DFT results

crystal & space group & system & method & remark & result \\
\hline
α-cristobalite SiO$_{2}$(101) surface with 4.9 single silanol groups per nm² & - & N atom (in C9H23HfN3; bonded to 2 C and Hf) of the adsorbed product of the step O-Hf(NEtMe)3* + H → O-Hf(NEtMe)2(NMeCHMe)* + H2 (earlier: Hf(NEtMe)4 binds at O-H and loses NEtMe as HNEtMe), adsorbate coverage of 0.61 per nm² & PBEsol ΔSCF on r2SCAN+rVV10 geometries & not checked against measurements; the product may have lower forms & N 1s binding energy shift vs. N bound to 2 C and Hf in gaseous TEMAH -0.11 eV \\
amorphous In-Ga-Zn oxide (In:Ga:Zn = 1:3:2) & - & O atom (neighbours Ga at 1.82 Å (which has 3 O), Ga at 1.87 Å (4 O), Ga at 1.98 Å (4 O); 2.84 Å from the defect) at an O vacancy holding one H (charge +1; as H on metal; the missing O was bonded to 2 Ga and 1 Zn; nearest metals Ga at 2.0 Å, Ga at 2.0 Å, Zn at 2.9 Å, Ga at 3.2 Å and Ga at 3.3 Å) & r²SCAN & not checked against measurements; a learned potential made the glass; without the cell's charged background, about 0.2 eV higher per unit of positive charge; with the core hole its sign may differ & initial-state ΔBE(O 1s) vs. the O mean in the defect-free film 0.51 eV; O 1s BE shift (initial state only, same atom, defective minus pristine) 0.53 eV \\
bare Mo(110) & - & reaction IiPr → C9H15N2* + H* (by C-H scission; IiPr = 1,3-diisopropylimidazol-2-ylidene), 1.12 nm² cell, gas at 10 Pa & transition-state theory on rev-vdW-DF2//r2SCAN+rVV10 & this method missed its lab check on sticking probabilities & Arrhenius parameter E$_{a}$ for the rate constant from the adsorbed state at 250 °C 0.58 eV; log10 of the forward rate constant from the adsorbed state (s⁻¹) at 250 °C 6.7; common logarithm of the rate coefficient for the reverse process (per second) at 250 °C 2.6; log10 of the fraction of impinging molecules that react at 250 °C 0.0 \\
gas-phase dissociative attachment (e + H$_{2}$SO$_{4}$ → OH + SO$_{2}$(OH)⁻) & - & parent molecule: sulfuric acid & ωB97M-V//ωB97X-D3(BJ) & not checked against measurements & thermochemical threshold at 0 K 0.58 eV \\
vacant O site near the boundary between non-crystalline Al$_{2}$O$_{3}$ and non-crystalline InGaZn$_{4}$O$_{7}$ & - & 6.4 Å into the a-InGaZn$_{4}$O$_{7}$ from interface 1 & TASK & one site in one model; the glass itself may hold the carrier; a lower structure may be missing; the same calculation in HSE06 missed its lab check & +2/0 trap level above the valence band edge of amorphous InGaZn$_{4}$O$_{7}$ 1.27 eV \\
gas-phase CF$_{3}$⁺ formation via e⁻ + In(CF$_{3}$)$_{2}$ → In(CF$_{3}$) + CF$_{3}$⁺ + 2e⁻ & - & - & r2SCAN-D4//ωB97X-D3(BJ) & not checked against measurements & thermochemical threshold at 0 K 10.03 eV \\
clean Si(001)-2x1, one Sb in the nearest non-bonded like site of the top layer & - & reaction SiH4(g) → SiH3* + H* (dissociative adsorption) at the two atoms of one dimer (bare Si and bare Si), in-plane supercell area 2.36 nm² & r2SCAN+rVV10 & not checked against measurements & binding energy before reaction (negative if bound) -0.37 eV; overall reaction energy, from the separated reactants to the product -2.32 eV \\
Pca21-phase Hf$_{0.5}$Zr$_{0.5}$O$_{2}$ doped with 6.25% Al and 6.25% Sc (cation-site basis) and containing 3.12% compensating O vacancies (O-site basis) & - & cell relaxed to zero stress, single Hf$_{14}$Zr$_{14}$Al$_{2}$Sc$_{2}$O$_{62}$ SQS, all units switched together through Pbcm, oxygen penetrating the cation planes & r2SCAN+rVV10 & this method missed its lab check; a more distorted form of the stress-free polar phase is lower; real films switch at far lower fields & intrinsic E$_{c}$ from the steepest slope of the path (forward) 15.2 MV/cm; intrinsic coercive field for backward switching, from the steepest slope of the energy path 14.8 MV/cm \\
gaseous tetraethoxohafnium (Hf(OEt)4) & - & Hf atom (bonded to 4 O), one molecule in free space & PBEsol ΔSCF on r2SCAN+rVV10 geometries & its lab check passed, but lacked some of these elements; less sure for a transition metal in a compound & XPS chemical shift of Hf 4f7/2 vs. Hf bonded to 4 Cl in HfCl$_{4}$(g) -2.85 eV \\
amorphous In-Ga-Zn-O (In:Ga:Zn = 4:1:1) & - & O atom (neighbours In at 2.10 Å (which has 6 O), In at 2.11 Å (5 O), Zn at 2.14 Å (4 O), In at 2.18 Å (4 O); 2.7 Å from the defect) at an O vacancy (charge 0; the missing O was bonded to 3 In and 1 Zn; nearest metals Zn at 1.9 Å, In at 2.0 Å, In at 2.1 Å, In at 2.3 Å and In at 3.7 Å), 1 eV broadening applied, energy calibrant: measured ZnO peak & r2SCAN with a full core hole & not checked against measurements; a learned potential made the glass; it may ionize in a larger cell & peak absorption cross section at the oxygen K edge (1st peak out of 4) 0.78 Mb; O K-edge XAS peak cross-section (peak 2 of 4) 0.69 Mb; O K-edge XANES peak cross-section (peak 3 of 4) 0.61 Mb; O K-edge absorption cross section at the 4th of 4 peaks 0.48 Mb \\
Hf$_{0.5}$Zr$_{0.5}$O$_{2}$ with the monoclinic P21/c structure and 6.25% cationic substitution by Ti & - & in-plane lattice fixed to the polar phase's (001) plane at +1% biaxial strain, most stable orientation of this phase, one Hf$_{15}$Zr$_{15}$Ti$_{2}$O$_{64}$ special quasirandom structure & HSE06 on r2SCAN+rVV10 geometries & not checked against measurements & energy relative to the polar orthorhombic Pca2_1 film -55.4 meV per formula unit \\
the reaction Ta(CH3O)2N* + H* → Ta(CH3O)N* + CH3OH* on N-terminated ε-TaN(10-11) & - & - & harmonic transition-state theory on RPBE//rev-vdW-DF2 & the saddle is only one stage's, and another may be higher; DFT didn't follow the whole path & log10 of the forward rate constant in site⁻¹ s⁻¹ at 200 °C and unit coverages -11.3; log10 of the forward rate constant in site⁻¹ s⁻¹ at 300 °C and unit coverages -6.9; log10 of the forward rate constant in site⁻¹ s⁻¹ at 400 °C and unit coverages -3.8; common logarithm of the rate constant of the back reaction in s⁻¹ per site, at 300 °C and unit coverages 7.2 \\
gallium phosphide (GaP) & - & As incorporated on the P sublattice (As$_{\mathrm{P}}$), zero net charge & r²SCAN & - & off-center displacement of As 0.00 angstrom \\
aqueous conversion of [In(C3H3O4)(H2O)5]²⁺ (octahedral, singlet, ligand bound by 1 carboxyl O, protonated at carboxyl O) to [In(C3H3O4)(H2O)5]²⁺ (pentagonal bipyramidal, singlet, ligand bound by 2 carboxyl O, protonated at carboxyl O) & - & ligand, in any protonation state: malonate & PBE0-D3(BJ)/SMD//B3LYP-D4 with no outer waters & not checked against measurements & standard free energy change ΔG° at 25 °C 15.1 kJ mol⁻¹ \\
bare bixbyite In2O3(111) & - & reaction InCl3* + DME(g) → InCl3(DME)* (DME = 1,2-dimethoxyethane) at a top In atom (originally bonded to 5 O), 1.78 nm² cell & r2SCAN+rVV10 & not checked against measurements; a state may be metastable; the last uptake includes an O atom's return to its site & ligand uptake energy (negative = exothermic) -1.11 eV \\
β-silicon nitride & P6$_{3}$/m & Cr incorporated on the Si sublattice (Cr$_{\mathrm{Si}}$), charge state -1, total spin 3/2, point group approx. Cs & PBEsol on HSE06 geometries & - & total chromium spin population 2.56 electrons; total nitrogen spin population 0.28 electrons; total silicon spin population 0.15 electrons \\
Sr-substituted Pbca HfO$_{2}$ (antipolar orthorhombic), Sr/(all cations) = 3.12%, compensating O vacancy site fraction = 1.56% & - & in-plane lattice fixed to the polar phase's (111) plane at +1% biaxial strain, most stable orientation of this phase, one Hf$_{31}$SrO$_{63}$ special quasirandom structure & HSE06 on r2SCAN+rVV10 geometries & not checked against measurements & energy relative to the polar orthorhombic Pca2_1 film -11.2 meV per formula unit \\
gas-phase ligand exchange between ScBr3 and AlCl3 to form ScBr2Cl and AlBrCl2 & - & - & collision-limit rate theory on ωB97M-V//ωB97X-D3(BJ) & not checked against measurements; no saddle was found, and the real rate may be far lower; the pair may be trapped as a complex & base-10 logarithm of an upper bound on the probability of reaction per collision (100 °C, high-pressure limit) -0.1; base-10 logarithm of an upper bound on the probability of reaction per collision (200 °C, high-pressure limit) -0.1; base-10 logarithm of an upper bound on the probability of reaction per collision (300 °C, high-pressure limit) -0.1 \\
monoclinic gallium oxide & - & N in an interstitial position (N$_{\mathrm{i}}$), charge -1, at a 3-fold site of O, Cs symmetry, local vibrational mode: the only one, mainly a stretch of O-N & PBEsol at r2SCAN's lattice & its lab check passed, but had no case like this & ω$_{harm}$ 1028 1/cm \\
HCl adsorbed on Si-terminated NbSi2(10-12) & - & - & r2SCAN+rVV10//rev-vdW-DF2 & the same calculation in rev-vdW-DF2 missed its lab check & ΔE$_{ads}$ (negative for stable adsorption) -0.23 eV \\
thermal ALD of TiSi2 on Si-terminated C54-TiSi2(111) from Ti(CH3CH(CH3)O)4, then SiH3Cl & - & doses: 10 Pa for 2 s then 100 Pa for 10 s, with 5 s purges & a mean-field microkinetic model on rev-vdW-DF2 (worse than guessing on published processes) & this model missed its lab check; the model has no sink for the precursor's carbon, so any that stays limits growth; saturation is unsure, as dense layers rebuild the surface; no growth of TiSi2, with solid SiC favoured; that may be false, as this functional puts deposition too far uphill; not yet steady & net growth per cycle of silicon at a deposition temperature of 100 °C 0.00 atoms/nm²; net growth per cycle of titanium at a deposition temperature of 100 °C 0.00 atoms/nm² \\
electron-induced loss of a singly charged chlorine cation from gas-phase InHCl$_{2}$ leaving neutral InHCl and 2 free electrons & - & - & PBE0-D3(BJ)//ωB97X-D3(BJ) & not checked against measurements & thermochemical threshold at 0 K 16.83 eV \\
Al-terminated θ-CuAl2(101) with a flat, clean surface & - & (Al) subsurface layer 1.19 Å below the top layer as cut, p(1×1) cell & LAK + Boltzmann transport & the same calculation in r2SCAN missed its lab check on pure metals & fraction of drift momentum lost in surface scattering, 1 - p (0 if specular) 0.953; Δρ·d per surface, thick-film limit, averaged over current directions 14.56 μΩ cm nm; dρ/d(1/t) per surface in the thick-film limit, J ∥ [010] 16.10 μΩ cm nm; dρ/d(1/t) per surface in the thick-film limit, J ∥ [10$\bar{1}$] 13.02 μΩ cm nm; complement of the specularity parameter, 1 - p, before structural relaxation (0 for specular scattering) 0.997; fully diffuse value of one surface's contribution to (ρ − ρ$_{0}$)d in a thick film 15.29 μΩ cm nm \\
clean ruthenium (0001) surface & - & reaction [C4H7O2]* + Hf(NMe2)4 → NMe2* + [C4H7O2]Hf(NMe2)3* (Hf(NMe2)4 = tetrakis(dimethylamido)hafnium) at a full inhibitor layer of butanoic acid (bound by nPrCOOH → C4H7O2* + ½ H2; 6.3 per nm²), less one molecule per cell,, 1.57 nm² supercell, gas pressure 10 Pa & transition-state theory on r2SCAN+rVV10 & not checked against measurements; from a constrained structure, not a true saddle; with estimated vibrations & log10 of the forward prefactor in s⁻¹ at 250 °C, with the adsorbed state as the initial state 8.6; log10 of the forward rate constant from the adsorbed state (s⁻¹) at 250 °C -45.1 \\